AgAl2NiRu (I4mm), biaxially strained by +1.5% in the (001) plane by PET-OMat-S (machine-learned potential) → mean atomic volume 14.1 Å³/atom